{"compound": "Li2CaMgN2", "space_group": "P21/m", "method": "a learned potential, on a structure that the potential relaxed and DFT didn't", "V_MLIP (MLIP-relaxed geometry, not DFT-relaxed) [Å^3/atom]": 12.21, "MLFF formation energy E_form of the MLFF-optimised structure without DFT re-optimisation [eV per atom]": -0.706, "MLIP energy above competing phases (MLIP-relaxed structure, no DFT relaxation) [meV atom⁻¹]": 43}